NbVSiGe [No. 47] by PBEsol → DOS near E$_F$ (about ±0.2 eV) 0.653 states/eV per atom, mean carrier speed at the Fermi energy 4.875 10⁵ m/s
LaMg [Pm-3m], on the lattice of LaZn by PBE+D3 → DOS near E$_F$ (about ±0.2 eV) 0.863 states/eV per atom, mean carrier speed at the Fermi energy 4.704 10⁵ m/s